{"compound": "Ag at the Σ13 (510)[001] symmetric tilt grain boundary in bcc Mo", "system": "substituting for Mo 1.3 Å from the boundary plane, one solute atom per 0.76 nm²", "method": "r2SCAN", "remark": "this method missed its lab check", "energy of the segregated solute minus that of the solute on a substitutional site in bulk Mo [eV]": -0.63}
{"compound": "Ru at the Mo(110)/α-Al2O3(0001) coincidence interface with Al-terminated α-Al2O3", "system": "solute on the most open Mo site, one per 0.77 nm², 11:4 cell match, 7.1° rotation, Al2O3 strain 2.4% and -3.9%", "method": "r2SCAN", "remark": "not checked against measurements; an idealized interface, with no sites tried inside the Al2O3; the cell's two interfaces act on each other across the thin layer", "energy of the segregated solute minus that of the solute on a substitutional site in bulk Mo [eV]": -0.30}